We ran r²SCAN on CsPt4P [P4/mmm, no. 123] and found that its mass density is 11.75 g/cm3, its formation energy with respect to competing phases is 224 meV per atom, its energy of cohesion is 4.67 eV atom⁻¹ and its density of states at the Fermi energy is 0.20 per eV per atom.

When C15b CaMgNi4 is calculated with r²SCAN, the mass density is 5.93 g/cm3, the formation energy with respect to competing phases is 7 meV per atom, the energy of cohesion is 3.87 eV atom⁻¹ and the density of states at the Fermi energy is 0.71 per eV per atom.

In the lab, TaS2 (phase not stated) shows a density of 6.86 g/cm³. We ran r²SCAN+D4 on TaS2 [P63mc] and found that its mass density is 6.78 g/cm3 and its density of states at the Fermi energy is 0.49 per eV per atom.

We ran r²SCAN on MgH2F4 [Fdd2] and found that its mass density is 2.49 g/cm3, its formation energy with respect to competing phases is 18 meV per atom and its energy of cohesion is 3.98 eV atom⁻¹.

When beta-LiPb [Pm-3m, no. 221] is calculated with r²SCAN, the mass density is 8.01 g/cm3, the formation energy with respect to competing phases is -27 meV per atom, the energy of cohesion is 2.52 eV atom⁻¹ and the density of states at the Fermi energy is 0.32 per eV per atom.

When SrSnSe2 [Pmn21, no. 31] is calculated with r²SCAN, the mass density is 5.10 g/cm3, the formation energy with respect to competing phases is 38 meV per atom and the energy of cohesion is 3.90 eV atom⁻¹.

We ran r²SCAN on CaGe [Pnma, no. 62] and found that its mass density is 3.80 g/cm3, its formation energy with respect to competing phases is 16 meV per atom, its energy of cohesion is 3.72 eV atom⁻¹ and its density of states at the Fermi energy is 0.31 per eV per atom.

Experiment gives Na3VO4 (cubic) a density of 2.722 g/cm³. When Na3VO4 [P-43n, no. 218] is calculated with r²SCAN, the mass density is 2.77 g/cm3 and the energy of cohesion is 4.70 eV atom⁻¹.

When LaRuCuSn2 [P4/nmm, no. 129] is calculated with r²SCAN, the mass density is 8.22 g/cm3, the formation energy with respect to competing phases is 76 meV per atom, the energy of cohesion is 4.52 eV atom⁻¹ and the density of states at the Fermi energy is 0.71 per eV per atom.

When Li3BO3 [P63/m] is calculated with r²SCAN+rVV10, the mass density is 2.25 g/cm3, the formation energy with respect to competing phases is 66 meV per atom and the energy of cohesion is 5.19 eV atom⁻¹.

When ScBe3AlC3 [R3m, no. 160] is calculated with r²SCAN, the mass density is 3.10 g/cm3, the formation energy with respect to competing phases is 48 meV per atom and the energy of cohesion is 5.63 eV atom⁻¹.

When K2BaO2 [R-3m, no. 166] is calculated with r²SCAN+rVV10, the mass density is 3.70 g/cm3, the formation energy with respect to competing phases is 74 meV per atom and the energy of cohesion is 3.74 eV atom⁻¹.

We ran r²SCAN on Ba2AlSbO6 [Fm-3m, no. 225] and found that its mass density is 6.81 g/cm3, its formation energy with respect to competing phases is 14 meV per atom and its energy of cohesion is 5.43 eV atom⁻¹.

We ran PBE on BaAuGe [P63/mmc, no. 194] and found that its mass density is 7.83 g/cm3, its formation energy with respect to competing phases is -5 meV per atom, its energy of cohesion is 3.55 eV atom⁻¹ and its density of states at the Fermi energy is 0.97 per eV per atom.

We ran r²SCAN+rVV10 on CsCu2AuS2 [C2/m, no. 12] and found that its mass density is 5.41 g/cm3, its formation energy with respect to competing phases is 29 meV per atom and its energy of cohesion is 3.74 eV atom⁻¹.

When ThPtAuGe2 [I4mm, no. 107] is calculated with r²SCAN+rVV10, the mass density is 12.84 g/cm3, the energy of cohesion is 5.57 eV atom⁻¹ and the density of states at the Fermi energy is 0.323 per eV per atom.

We ran r²SCAN on Bi2Si3O6(BO3)2 [I213, no. 199] and found that its mass density is 4.46 g/cm3 and its energy of cohesion is 5.84 eV atom⁻¹.

We ran r²SCAN+rVV10 on NaCa4HO4 [I4/m] and found that its mass density is 3.00 g/cm3 and its energy of cohesion is 5.00 eV atom⁻¹.

When La2Pt [Pnma] is calculated with r²SCAN, the mass density is 8.20 g/cm3, the formation energy with respect to competing phases is 75 meV per atom, the energy of cohesion is 5.36 eV atom⁻¹ and the density of states at the Fermi energy is 0.85 per eV per atom.

When BaCu2O2 [I41/amd, no. 141] is calculated with r²SCAN, the mass density is 5.98 g/cm3, the formation energy with respect to competing phases is -4 meV per atom and the energy of cohesion is 4.60 eV atom⁻¹.

We ran r²SCAN+rVV10 on NpO3F [Cmcm, no. 63] and found that its mass density is 6.92 g/cm3 and its energy of cohesion is 5.58 eV atom⁻¹.

When NaInBr2 [R-3m, no. 166] is calculated with r²SCAN+rVV10, the mass density is 4.09 g/cm3, the formation energy with respect to competing phases is 51 meV per atom and the energy of cohesion is 2.91 eV atom⁻¹.

We ran vdW-DF-cx on YTeCl [Pmmn] and found that its mass density is 4.30 g/cm3 and its formation energy with respect to competing phases is 50 meV per atom.

When NiAsP [Pmn21, no. 31] is calculated with r²SCAN, the mass density is 6.08 g/cm3, the formation energy with respect to competing phases is 21 meV per atom, the energy of cohesion is 3.97 eV atom⁻¹ and the density of states at the Fermi energy is 0.32 per eV per atom.

We ran r²SCAN+rVV10 on Y2O2(SeO3) [P21/m, no. 11] and found that its mass density is 4.69 g/cm3 and its energy of cohesion is 6.04 eV atom⁻¹.

We ran r²SCAN on RhSn [P213, no. 198] and found that its mass density is 10.75 g/cm3, its formation energy with respect to competing phases is 27 meV per atom, its energy of cohesion is 4.81 eV atom⁻¹ and its density of states at the Fermi energy is 0.22 per eV per atom.

When Cs4LiAlO4 [I-4, no. 82] is calculated with PBE, the mass density is 3.59 g/cm3 and the energy of cohesion is 3.74 eV atom⁻¹.

When CaLuO(BO3) [Pnma, no. 62] is calculated with r²SCAN+rVV10, the mass density is 5.64 g/cm3, the formation energy with respect to competing phases is -6 meV per atom and the energy of cohesion is 6.92 eV atom⁻¹.

When CaPdSb [F-43m] is calculated with r²SCAN, the mass density is 6.14 g/cm3, the energy of cohesion is 3.81 eV atom⁻¹ and the density of states at the Fermi energy is 0.738 per eV per atom.

We ran r²SCAN on Ba2YNbO5(O2) [Cm] and found that its mass density is 5.86 g/cm3 and its energy of cohesion is 6.12 eV atom⁻¹.

We ran r²SCAN on ScRu4B4 [I41/acd, no. 142] and found that its mass density is 8.13 g/cm3, its formation energy with respect to competing phases is 61 meV per atom, its energy of cohesion is 6.50 eV atom⁻¹ and its density of states at the Fermi energy is 0.80 per eV per atom.

Measurements on CdBr2 (hexagonal) find a density of 5.19 g/cm³ (298 K). When CdBr2 [R-3m, no. 166] is calculated with r²SCAN+rVV10, the mass density is 5.24 g/cm3, the formation energy with respect to competing phases is -110 meV per atom and the energy of cohesion is 2.48 eV atom⁻¹.